formula & space group & case & method & calculated band gap [eV] \\
\hline
Fe2CoPtB2 & Fmm2 & (110) surface, 7.4 Å film & DFT-HSE06 & 0.00 \\
W3Cr2 & P4/mmm & (101) surface, 11.9 Å film & HSEsol & 0.00 \\
ZnHg$_2$STe$_2$ & I-4m2, No. 119 & (100)-oriented surface, 6.5 Å thin film & DFT-HSE06 & 1.45 \\
MoFe$_2$ & P6$_3$/mmc, No. 194 & (10-10)-oriented surface, 4.0 Å thin film & HSEsol & 0.00 \\
YAgSe2 & P-3m1 & (11-20) surface, 16.1 Å film & DFT-PBEsol & 1.22 \\
Ru2CoAl3 & P4/mmm & (101) surface, 13.9 Å film & DFT-PBEsol & 0.00 \\
Al$_2$Ru$_3$Ti & - & thin film exposing the (010) face, ~13 Å thick ({110} of the parent cubic lattice), outermost Al replaced by Ge & DFT-r2SCAN & 0.00 \\
Mn3Ga2Al2 & C2/m & (100) surface, 12.1 Å film & N12 & 0.00 \\
HfSTe & - & two-dimensional crystal & DFT-HSE06 & 0.59 \\
Ag$_2$SiAs$_2$ & I-42d, No. 122 & (110)-oriented surface, 14.4 Å thin film & DFT (LDA) & 0.84 \\
Al$_2$Ga$_3$P$_4$Sb & C2, No. 5 & - & GW (G0W0 from r2SCAN) & 1.61 \\
Bi$_2$Sc$_6$Se$_{11}$S & Pm, No. 6 & - & DFT-PBEsol & 1.11 \\